DFT results

When Sn replacing In paired with Mg replacing In in zinc-blende indium(III) phosphide is calculated with hybrid DFT (HSE06) (remark: shallow levels aren't counted), the q (only stable state) is 0 e.
We ran hybrid DFT (HSE06) on F on O's site in bixbyite In2O3 [Ia-3] (remark: shallow levels aren't counted) and found that its q (only stable state) is 1 e.
We ran hybrid DFT (HSE06) on Si replacing Zn paired with N replacing O in B4 zinc(II) oxide (remark: shallow levels aren't counted) and found that its q (only stable state) is 1 e.
When Sn replacing In in CuAu-type In<sub>0.5</sub>Ga<sub>0.5</sub>As (an ordered alloy) is calculated with hybrid DFT (HSE06) (remark: shallow levels aren't counted), the q (only stable state) is 1 e.
When C replacing Si paired with C replacing Si in zinc-blende Si<sub>0.5</sub>Ge<sub>0.5</sub> (an ordered alloy) is calculated with hybrid DFT (HSE06) (remark: C_Si–C_Si can rearrange into a lower defect; shallow levels aren't counted), the q (only stable state) is 0 e.
When Al on Zn's site next to Li on Zn's site in zinc-blende ZnSe [F-43m] is calculated with hybrid DFT (HSE06) (remark: shallow levels aren't counted), the q (only stable state) is 0 e.
When Mg on Zn's site next to Sn on Ga's site in InGaZnO4 [P2/m] (an ordered alloy) is calculated with hybrid DFT (HSE06) (remark: shallow levels aren't counted), the q (only stable state) is 1 e.
When C at a substitutional site paired with B at a substitutional site in diamond-cubic germanium is calculated with hybrid DFT (HSE06) (remark: shallow levels aren't counted), the q (only stable state) is -1 e.